MgBeAsH (space group No. 156), at the lattice parameters of MgBePH by DFT (PBEsol) => DOS within ~0.2 eV of E_F 0.069 states/eV per atom
ZnTaPt2 (space group No. 25) by MS2 => DOS within ~0.2 eV of E_F 0.556 states/eV per atom, average v_F 4.691 10⁵ m/s
AuGaSSe (space group R3m) by rVV10 => DOS within ~0.2 eV of E_F 0.522 states/eV per atom
InSn (space group P4/mmm), at 1 GPa by DFT (PBEsol) => DOS within ~0.2 eV of E_F 0.495 states/eV per atom, average v_F 11.74 10⁵ m/s
YV2Ga2 (space group No. 139), at p = 5 GPa by WC => DOS within ~0.2 eV of E_F 0.969 states/eV per atom
TiWCu (space group No. 129), under biaxial strain of +3.6% in the (110) plane by r2SCAN meta-GGA => DOS within ~0.2 eV of E_F 0.515 states/eV per atom, free-carrier plasma energy averaged over all directions 4.229 eV, orientation-averaged ρλ product 12.45 10⁻¹⁶ Ω m², energy relative to the unstrained structure 35.93 meV/atom, average in-plane stress (tensile positive) 10.20 GPa
Cu3Co4Ge2 (space group No. 164) by DFT (PBEsol) => DOS within ~0.2 eV of E_F 0.811 states/eV per atom, spin polarization around the Fermi energy -48.96 %, shear modulus (VRH average) 70.88 GPa, modulus of elasticity (Hill average) 190.6 GPa, C11 340.4 GPa, C12 156.9 GPa
MgAuAl (space group No. 63) by DFT (PBEsol) => DOS within ~0.2 eV of E_F 0.293 states/eV per atom, free-carrier plasma energy averaged over all directions 6.267 eV, orientation-averaged ρλ product 11.96 10⁻¹⁶ Ω m²